{"compound": "free-standing (-111) slab of monoclinic (P21/c) ZrO2 with 2 cation layers", "system": "with 4 H2O taken up on each face per 44 Å² cell", "method": "r²SCAN+rVV10", "remark": "this method missed its lab check", "γ_surf (mean of both faces, relative to the crystal and free H2O at 0 K) [J m-2]": -0.4, "average adsorption energy E_ads per H2O molecule, referenced to the clean slab (negative if favourable) [eV]": -1.190}
{"compound": "cleavage of the AsH2–SH bond in gas-phase AsH2(SH)", "method": "B2GP-PLYP-D3(BJ)//ωB97X-D3(BJ)", "remark": "not checked against measurements", "bond dissociation energy at 0 K [eV]": 2.50}
{"compound": "gallium zinc oxide (amorphous, 1 Ga per 2 Zn)", "system": "Zn atom (bonded to 4 O; 3.99 Å from the defect) at an O vacancy (charge 0; the missing O was bonded to 1 Ga and 3 Zn; nearest metals Zn at 1.5 Å, Ga at 1.7 Å, Zn at 2.0 Å, Zn at 3.1 Å and Zn at 3.2 Å)", "method": "r2SCAN meta-GGA", "remark": "not checked against measurements; a learned potential made the glass; with the core hole its sign may differ", "Zn 1s binding energy shift in the initial-state approximation, relative to the Zn mean in the pristine film [eV]": -0.28, "initial-state Zn 1s core-level shift (CLS) from the same atom's binding energy in the pristine structure [eV]": -0.24}
{"compound": "second transition state in the aqueous cleavage of the Si-C bond of Si(OH)3-CH2OH (a cluster model of a low-k film, as made or after a plasma) by HF", "system": "3 further explicit waters, etchant at 1 mol/L, associative path; at this point: Si-C breaks and 4 H transfers", "method": "ωB97M-V/SMD//B3LYP-D4", "WBI of the Si–C bond to the leaving group": 0.41, "IAO-derived charge of the silicon center [e]": 1.87, "IAO charge on the leaving C [e]": -0.44}
{"compound": "the reaction Ir(MeCp)(cod)* + O* → Ir(cyclo[CCH2CH2CHCHCH2CH2CH])(MeCp)* + OH* on Ir(211)", "system": "cod: 1,5-cyclooctadiene", "method": "RPBE//rev-vdW-DF2", "ETS − EIS, with the reactants adsorbed separately as the initial state [eV]": 2.26}
{"compound": "gaseous CoO", "system": "name: cobalt monoxide", "method": "ωB97X-D3(BJ)", "Hirshfeld charge of the cobalt atom [e]": 0.37, "Hirshfeld charge of the oxygen atom [e]": -0.37, "Co Hirshfeld spin population": 2.25, "O Hirshfeld spin population": 0.76}
{"compound": "isolated system of one neutral silicon atom and one neutral antimony atom", "system": "lowest electronic state found, relative to the separate atoms", "method": "scalar-relativistic CCSD(T)", "remark": "not checked against measurements", "interatomic potential at 0.25 Å [eV]": 7656.7, "interatomic potential at 0.3 Å [eV]": 5107.6, "interatomic potential at 0.35 Å [eV]": 3546.3, "interatomic potential at 0.45 Å [eV]": 1804.7, "interatomic potential at 0.5 Å [eV]": 1337.2, "interatomic potential at 0.6 Å [eV]": 789.6}
{"compound": "C2H2 on the (111) surface of molybdenum", "method": "detailed balance with unit sticking on rev-vdW-DF2", "remark": "this method missed its lab check on binding energies", "log10(kd/s⁻¹) for desorption at 200 °C": -20.2, "log10(kd/s⁻¹) for desorption at 300 °C": -13.7, "log10(kd/s⁻¹) for desorption at 400 °C": -9.2}
{"compound": "indium gallium oxide (amorphous, 1 In per 1 Ga)", "system": "Ga atom (bonded to 4 O; 3.98 Å from the defect) at an O vacancy holding one H (charge +1; as H on metal; the missing O was bonded to 2 In and 1 Ga; nearest metals Ga at 1.7 Å, In at 2.1 Å, In at 2.8 Å, Ga at 3.1 Å and Ga at 3.2 Å)", "method": "r2SCAN meta-GGA", "remark": "not checked against measurements; a learned potential made the glass; without the cell's charged background, about 0.2 eV higher per unit of positive charge; with the core hole its sign may differ", "Ga 1s binding energy shift in the initial-state approximation, relative to the Ga mean in the pristine film [eV]": 0.03, "initial-state Ga 1s core-level shift (CLS) from the same atom's binding energy in the pristine structure [eV]": -0.05}
{"compound": "amorphous-phase InGaZnO4", "system": "O atom (bonded to 1 In, 1 Ga and 1 Zn; to 1 In, 1 Ga and 2 Zn without the defect; 3.54 Å from the defect) at interstitial H (charge -1; as a hydroxyl; nearest metals Ga at 2.3 Å, Ga at 2.4 Å, Ga at 2.7 Å, Zn at 2.7 Å and Zn at 2.7 Å)", "method": "r2SCAN meta-GGA", "remark": "such values missed their lab check; a learned potential made the glass; the structure isn't a minimum in HSE06; it may ionize in a larger cell; metals trap two of the electrons, and in HSE06 such forms are almost never as stable as charge +1; includes a lasting rearrangement of the glass; the sign means little, as η is near 1", "¹⁷O quadrupolar coupling constant C_Q [MHz]": 4.51, "asymmetry parameter η of the electric field gradient tensor": 0.92}
{"compound": "monoclinic HfO2", "space_group": "P21/c", "system": "As on Hf's site, net spin 0 μB at charge -3 and 1 μB at charge -4", "method": "r2SCAN meta-GGA", "remark": "one charge is never the lowest (negative U); the same atoms are lower as another defect; a lower electronic state was found; it has rearranged away from the named sites; one vibration describes it poorly; one charge would lose its carrier to a band; from an extrapolated curve; such values missed their lab check", "Huang–Rhys factor in charge state -4, starting from the geometry of charge state -3": 110}
{"compound": "IrAl intermetallic", "space_group": "Pm-3m", "system": "isolated 0.64 nm thick (110) slab, 3 atomic layers, with 7.9 Cl atoms/nm² adsorbed in an ordered layer on the top face, 300 K, current along [001]", "method": "r2SCAN meta-GGA", "remark": "not checked against measurements; the adsorbed atoms are so close that they probably repel and overlap", "ballistic conductance divided by width (Gb/W) [G₀/nm]": 7.07, "Sharvin conductance per unit cross section GSh/A [×10¹⁵ S/m²]": 0.863, "specific ballistic conductance (G/A) divided by its bulk value": 2.67, "conductivity ratio σ/σ_bulk assuming equal, constant relaxation times": 2.38, "ballistic conductance normalized to the clean-film value in the same crystallographic direction": 0.807}
{"compound": "TaSi2(s) formation via TaI5(g) + 13/2 SiH3Cl(g) → TaSi2(s) + 5/4 SiI4(g) + 13/4 SiH2Cl2(g) + 13/2 H2(g)", "method": "r²SCAN+rVV10//rev-vdW-DF2", "remark": "this method missed its lab check, putting depositions too far uphill", "electronic energy of reaction [eV]": -1.97, "ΔG_rxn (200 °C, each gas at 1 bar) [eV]": -3.68, "ΔG_rxn (300 °C, each gas at 1 bar) [eV]": -3.99, "ΔG_rxn (400 °C, each gas at 1 bar) [eV]": -4.31}
{"compound": "indium zinc oxide (amorphous, 1 In per 3 Zn)", "system": "O vacancy (charge +1; the missing O was bonded to 2 In and 2 Zn; nearest metals Zn at 1.8 Å, Zn at 2.3 Å, In at 2.4 Å, In at 2.6 Å and Zn at 2.8 Å)", "method": "HSE06 hybrid DFT", "remark": "not checked against measurements; a learned potential made the glass; it may ionize in a larger cell", "excess energy over the mean of the next higher and next lower charge states (positive means never the ground state) [eV]": 0.12}
{"compound": "4H-SiC", "space_group": "P63mc", "system": "Sr_Si defect, 4H polytype, quasi-cubic (k) Si site, charge -2, no free-carrier scattering, 1e20 defects/cm³, averaged over directions", "method": "PBEsol (partly with r²SCAN force constants) + T-matrix and Boltzmann transport", "remark": "the same calculation in r2SCAN missed its lab check on dopants that give free carriers; may not be converged in the phonon mesh; from a small supercell, whose images affect the defect strongly", "κL (300 K, defect mass perturbation only) [W/(m·K)]": 194}
{"compound": "β-ZrF4(100)", "system": "reaction ZrCl2* + F* + HCl(g) → ZrCl3* + HF(g) at a top Zr atom (originally bonded to 6 F), 1.54 nm² cell", "method": "HSE06-D3(BJ)//r²SCAN+rVV10", "remark": "not checked against measurements; a state may be metastable", "ΔE of ligand uptake [eV]": 0.48}
{"compound": "Al2La intermetallic", "space_group": "Fd-3m", "system": "0.2 at.% excess La", "method": "RPBE + transition-state theory with r²SCAN vibrations", "remark": "the same calculation in r2SCAN missed its lab check on diffusion in compounds; a lower path may exist", "activation energy for net-transport (not tracer) diffusion of La at 300 °C [eV]": 1.49, "lg D of La at 100 °C, mass-transport diffusivity rather than tracer diffusivity, D in cm² s⁻¹": -25.3, "lg D of La at 300 °C, mass-transport diffusivity rather than tracer diffusivity, D in cm² s⁻¹": -18.3, "lg D of La at 400 °C, mass-transport diffusivity rather than tracer diffusivity, D in cm² s⁻¹": -16.3}
{"compound": "orthorhombic (Pca2_1) Hf0.5Zr0.5O2(001) ferroelectric capacitor with Mo(110) electrodes at zero bias", "system": "8 cation planes thick, ordered alloy, bcc Mo strained to fit the film, abrupt single-domain model, polarization counted from cubic fluorite, polarized from bottom to top, with one O vacancy between cation planes 4 and 5 from the bottom, on a site that is fourfold in the bulk, one per 79 Å², neutral cell", "method": "PBEsol on r²SCAN+rVV10 geometries", "remark": "not checked against measurements", "VFE (uncorrected, relative to O2 at 0 K) [eV]": 6.06}
{"compound": "OH-covered Cu2O(100) (5.6 bridging OH per nm²), a model for native Cu oxide", "system": "bis(ethylcyclopentadienyl)ruthenium adsorbed on a full inhibitor layer of butylphosphonic acid (bound by BuPO3H2 + OH* → PC4H10O3* + H2O; 5.6 per nm²), 1.43 nm² cell", "method": "HSE06-D3(BJ)//r²SCAN+rVV10", "remark": "not checked against measurements; crowded by its periodic images", "molecular ΔE_ads (negative for binding) [eV]": -0.52}
{"compound": "third intermediate in the aqueous cleavage of the Si-N bond of Si(NH2)3-NH2 (a cluster model of silicon nitride) by water (helped by H2SO4)", "system": "3 further explicit waters, etchant at 1 mol/L, its parts already together, associative path; at this point: adduct", "method": "ωB97M-V/SMD//B3LYP-D4", "WBI of the Si–N bond to the leaving group": 0.48, "IAO-derived charge of the silicon center [e]": 1.76, "IAO charge on the leaving N [e]": -0.77, "Wiberg index of the Si–O bond just formed": 0.76}
{"compound": "gas-phase dissociation SiMe3Et⁺ → SiMe2Et⁺ + CH3", "method": "ωB97M-V//ωB97X-D3(BJ)", "remark": "not checked against measurements", "energy of dissociation at 0 K [eV]": 1.20}
{"compound": "NH2/NH-terminated amorphous Si3N4 (4.3 NH2/nm², 4.3 NH/nm²)", "system": "1,3-dimethylimidazol-2-ylidene adsorbed, 1.16 nm² cell", "method": "r²SCAN+rVV10", "remark": "not checked against measurements; one patch of a glass that a learned potential made; the slab has a lower form", "molecular ΔE_ads (negative for binding) [eV]": -0.96}
{"compound": "amorphous SiO2 with 4.1 OH per nm²", "system": "reaction O-H* + HfCl4 → O-HfCl3* + HCl at a full inhibitor layer of methanesulfonic acid (bound by MeSO3H + OH* → CH3SO3* + H2O; 3.4 per nm²), 1.45 nm² cell, gas at 10 Pa", "method": "transition-state theory on HSE06-D3(BJ)//r²SCAN+rVV10", "remark": "not checked against measurements; one patch of a glass that a learned potential made; the slab has a lower form; with estimated vibrations", "log10 of the surface reaction rate constant relative to the adsorbed state, k in s⁻¹, T = 250 °C": -3.7}
{"compound": "bare cubic TaN(100), distorted", "system": "reaction Ru(dmpd)2 → C14H21Ru* + H* (by C-H scission, on the surface's metal atoms; Ru(dmpd)2 = bis(2,4-dimethylpentadienyl)ruthenium), 1.54 nm² cell", "method": "rev-vdW-DF2//r²SCAN+rVV10", "remark": "r2SCAN+rVV10 missed its lab check on barriers; includes a rearrangement of the surface; its electronic state is in doubt; other bonds change too; the adsorbed molecule has a nearly broken bond; the ideal slab's distortion is peculiar to this cell", "barrier height measured from the adsorbed state [eV]": 0.27}